elementary step SiBr3I* → SiBr2I* + Br* on the Si-terminated (210) surface of HfSi (cell with b < c < a) by harmonic transition-state theory on r2SCAN+rVV10//rev-vdW-DF2 (remark: the same calculation in rev-vdW-DF2 missed its lab check on barriers; an adsorbate has partly split; a pose with a barely broken bond is lower; a lower path, on which other bonds change too, may exist; the barrier may be too low, as DFT didn't follow the whole path; it probably has a faster way to split) → log10 of the forward rate constant in s⁻¹ (200 °C) 9.9, log10 of the forward rate constant in s⁻¹ (300 °C) 10.2, log10 of the forward rate constant in s⁻¹ (400 °C) 10.4
hydrogenated amorphous SiC with 42 atomic percent hydrogen (simulated as Si40C44H60), reaction Si-C + HBr → Si-Br + H-C of one molecule with one Si-C bond, one 1.9 Å bond, chosen for its low-lying saddle point, between the attacked Si (bonded to 4 C) and the leaving C (bonded to 4 Si, at 84°, 104° and 136° to the bond) by transition-state theory on r2SCAN+rVV10 (remark: not checked against measurements; the glass is a bond-switching model; the highest of 2 saddles; rough, as the saddle's unstable mode wasn't resolved; no tunnelling or back reaction) → log10 of the rate per bond in s⁻¹ (in equilibrium with the gas at 1 bar, 400 °C) 0.2, log10 of the rate per bond in s⁻¹ (in equilibrium with the gas at 1 bar, 900 °C) 2.1
dissociation of surface-bound cyclo[CH(SiCl)CHCHCHCH] into cyclo[CH(Si)CHCHCHCH]* and Cl* on Mo5Si3(110) terminated by Si by harmonic transition-state theory on RPBE//rev-vdW-DF2 → log10 of the forward rate constant in s⁻¹ (200 °C) 1.7, log10 of the forward rate constant in s⁻¹ (300 °C) 3.6, log10 of the forward rate constant in s⁻¹ (400 °C) 4.9, log10 of the backward rate constant in s⁻¹ (300 °C, per site at unit coverages) 2.8
amorphous ternary oxide containing indium and gallium in a mole ratio of 1 to 2, O atom (bonded to 1 In and 2 Ga; 3.80 Å from the defect) at an O vacancy (charge 0; the missing O was bonded to 1 In and 2 Ga; nearest metals Ga at 1.5 Å, In at 1.5 Å, Ga at 2.5 Å, Ga at 3.3 Å and In at 3.4 Å) by r2SCAN meta-GGA (remark: not checked against measurements; a learned potential made the glass; with the core hole its sign may differ) → initial-state O 1s binding-energy shift (relative to its element's mean in the defect-free film) 0.53 eV, initial-state O 1s binding-energy shift (relative to the same atom without the defect) -0.03 eV
bare rutile TiO2(110), ordered monolayer of the phosphonic acid C11H25O3P (R-PO(OH)2 → RPO3H* + H*, R = undecyl, H* on a surface anion), 5.23 molecules per nm², 2 per cell by rev-vdW-DF2 (remark: this kind of calculation missed its lab check; sensitive to the slab's thickness; such tilts were far too large; not every molecule is bonded to the surface; protons moved, so the layer isn't quite the equation's product) → mean tilt of the tails from the surface normal 23.5 degrees
V2AlC (vanadium aluminum carbide) in P6_3/mmc, No. 194, Ag atom occupying an Al lattice site by r2SCAN meta-GGA → magnetic moment of Ag 0 μB, relaxation volume 3.9 Å³, shortest Ag-V distance 2.77 Å, shortest Ag-Al distance 2.84 Å
SiC (silicon carbide) in P6_3mc, No. 186, B4 structure by r2SCAN meta-GGA → Bader charge of C (on the site beside 4 Si) -2.77 e, Bader charge of Si (on the site beside 4 C) 2.77 e
β-Si3N4 in P63/m, C on Si's site next to Mg on Si's site, in its lowest form at each charge by DD-r2SCAN (remark: not checked against measurements) → lowest principal value of the elastic dipole (positive if it expands the crystal) (charge 0) -11.5 eV, middle principal value of the elastic dipole (positive if it expands the crystal) (charge 0) -1.6 eV, highest principal value of the elastic dipole (positive if it expands the crystal) (charge 0) 21.3 eV
(2×1) reconstruction of clean Si(001), band of the twist of SiH2 bonded to C and Ge (mixed with the rock of CH3 bonded to Si; one mode per cell) at the reacting site after the step SiH3CH3(g) → SiH2CH3* + H* (at the two atoms of one dimer (bare Si and bare Ge)), 2.4 nm² surface cell by DFT (PBEsol) (remark: not checked against measurements; the product may have lower forms) → infrared intensity (per cell, field normal to the surface) 0.1 km/mol
tetragonal SrTiO3(001) surface with TiO2 termination, bare to begin with, plus 7.4 adsorbed HF per nm², removal of one surface atom as SrF2(g), 1.21 nm² supercell by rev-vdW-DF2//r2SCAN+rVV10 (remark: not checked against measurements; a rebuilt layer, which a real surface needn't reach; an upper bound) → removal energy (at the easiest site found, with any ligands taken from the surface) 4.88 eV
gaseous Cr(C5H4Me)2, from the crystal with space group P21/c, 4 formula units per primitive cell by rev-vdW-DF2 → lowest harmonic wavenumber 34 cm-1
bixbyite yttrium oxide, Zr atom occupying an Y lattice site neighboring an O vacancy, lowest formation energy configuration for each q by DD-r2SCAN (remark: not checked against measurements) → relaxation volume (charge 0) -2.9 Å³